First-principles data

According to hybrid DFT (HSE06), the nickel selenide NiSe (No. 136) has a DOS within ~0.2 eV of E_F of 0.537 states/eV per atom.
At the HSE12 level, the (100) face of barium iron silicide BaFe2Si2 (No. 139) (film 8.1 angstroms in thickness) shows a calculated energy band gap of 0.0 eV.
At the SevenNet-0 (machine-learned potential) level, the iron aluminum germanide Fe3Al2Ge (No. 194) shows a ΔH_f of -0.3 eV atom⁻¹.
At the DFT (r2SCAN) level, Mg4Zn2Cd2TeSSe6 (Cm) shows a ΔH_f of -1.1 eV atom⁻¹.
At the DFT (PBEsol) level, intermetallic MnAl(101) (No. 141) (film 9.9 angstroms in thickness) shows a specific surface energy of 2.4 J m-2.
According to GW (G0W0 from r2SCAN), a sheet of lead zinc telluride PbZnTe2 (No. 156) (2 monolayers) has a calculated energy band gap of 1.9 eV.
At the N12 level, Fr3CuAg2Sb2 (C2/m) shows a calculated energy band gap of 1.2 eV.
At the hybrid DFT (HSE06) level, the (11-20) surface of La2RuAlO6 (R-3) (5.5 Å film) shows an ionization energy of 5.6 eV.